InGaZnO4 (space group P2/m, no. 10), Cr_Ga, Ga and Zn ordered in rows, charge +1, spin 1, about Cs symmetry, nucleus: Cr with 5 O at 1.75 to 2.09 Å, part of the defect and with the most spin | r²SCAN on HSE06 geometries (remark: transition-metal guests' couplings missed their lab check; the orbital term is left out, and may be large; in a test radical the isotropic part was over 25% off the all-electron value) | b(⁵³Cr) (hyperfine convention A∥ = a_iso + 2b): -11.0 MHz
amorphous In-Ga-Zn-O (In:Ga:Zn = 1:2:1), Ga atom (neighbours O at 1.89, 1.90, 1.91, 1.96 and 2.03 Å; nearest metal Zn at 2.87 Å), defect-free, melt-quenched sample 2 | HSE06 ΔSCF on r²SCAN geometries (remark: not checked against measurements; a learned potential made the glass) | Ga 2p chemical shift in binding energy, referenced to the average of all Ga sites in the defect-free film: -0.07 eV
ZnO (space group P63mc), wurtzite structure, in shear on (11-20) along [0001], other stresses relaxed | r2SCAN (remark: not checked against measurements; in r2SCAN an instability sets in before the peak) | shear strain (engineering) at peak stress: 29.4 %
amorphous In-Ga-Zn-O (In:Ga:Zn = 1:1:2), Zn atom (neighbours O at 1.91, 1.97, 1.99 and 2.04 Å; nearest metal Zn at 3.06 Å; 2.42 Å from the defect) at interstitial H (charge +1; as a hydroxyl; nearest metals Ga at 2.3 Å, Zn at 2.4 Å, Ga at 2.7 Å, Zn at 2.9 Å and Ga at 3.6 Å) | r2SCAN (remark: not checked against measurements; a learned potential made the glass; without the cell's charged background, about 0.2 eV higher per unit of positive charge; with the core hole its sign may differ) | Zn 1s XPS binding energy shift (initial-state approximation) referenced to the mean of all Zn sites in the defect-free film: -0.34 eV | Zn 1s binding energy shift without final-state effects, relative to the same atom in the absence of the defect: -0.82 eV
monoclinic As2Se3 (space group P21/c, no. 14), Sb_Se, site 4e (2 × As, mean bond length 2.45 Å) | DD-RSH-CAM (remark: this method missed its lab check on levels) | zero-phonon line for hole capture in charge state -1: 1.13 eV | dFC (hole capture, initial charge state -1): 0.14 eV | average phonon energy ⟨ħω⟩ for hole trapping at a defect of charge -1: 20 meV | lower bound on the Huang–Rhys factor S for hole capture in charge state -1: 7.2 | classical hole capture barrier from the configuration coordinate diagram (initial charge -1): 1.71 eV | luminescence band maximum for radiative capture of a hole by the defect with charge -1: 0.99 eV
gas-phase reaction Hf(MeCp)2Me(OMe) + HF → Hf(MeCp)2F(OMe) + CH4 | transition-state theory on ωB97M(2)//PBE0-D3(BJ) (remark: not checked against measurements; the barrier from the reactants' complex may be much higher) | decadic logarithm of the rate per molecule (s⁻¹) at T = 200 °C with 100 Pa of the co-reactant: 0.8 | decadic logarithm of the rate per molecule (s⁻¹) at T = 300 °C with 100 Pa of the co-reactant: 1.1 | decadic logarithm of the rate per molecule (s⁻¹) at T = 400 °C with 100 Pa of the co-reactant: 1.3
α-cristobalite SiO2 (101) with silanol number αOH = 4.9 nm⁻² (single silanols), Sn atom (in C6H18N3Sn; bonded to 3 N, and to O of the surface) of the adsorbed product of the step O-H* + Sn(NMe2)4 → O-Sn(NMe2)3* + HNMe2, coverage 0.61 × 10¹⁴ cm⁻² | HSE06 ΔSCF on r²SCAN+rVV10 geometries (remark: not checked against measurements; the product may have lower forms) | core-level Sn 3d5/2 binding-energy shift (relative to Sn bonded to 4 N in gaseous Sn(NMe2)4): 1.36 eV
clean (100) face of TiN versus amorphous Si3N4 carrying 4.3 NH2 and 4.3 NH groups per square nanometer, initial uptake of tricarbonyl(trimethylenemethane)ruthenium after the inhibitor pyridine (100 Pa; a full layer wherever it stays), under 10 Pa of precursor | transition-state theory on rev-vdW-DF2//r²SCAN+rVV10 (no better than guessing on published processes) (remark: this method missed its lab check on sticking probabilities; first steps on ideal surfaces, not a film's selectivity; one patch of a glass that a learned potential made; the limits are for a further step that takes 1 s or no time; the slab has a lower form; this approach missed its lab check on selectivity; uptake on TiN(100) is rough) | lower limit of log10 of the uptake rate on TiN(100) over that on Si3N4 at 150 °C: -21.0 | lower limit of log10 of the uptake rate on TiN(100) over that on Si3N4 at 250 °C: -19.5 | lower limit of log10 of the uptake rate on TiN(100) over that on Si3N4 at 350 °C: -18.5 | upper estimate of the log10 relative uptake rate, TiN (100) versus Si3N4, at 150 °C: -9.0 | upper estimate of the log10 relative uptake rate, TiN (100) versus Si3N4, at 250 °C: -6.3 | upper estimate of the log10 relative uptake rate, TiN (100) versus Si3N4, at 350 °C: -5.6